First-principles data

We ran DFT-r2SCAN on Y4ScRh5 (space group P4/mmm) and found that its real part of the relative permittivity at 633 nm is -4.7 and its dielectric loss factor ε″ at 633 nm wavelength is 9.3.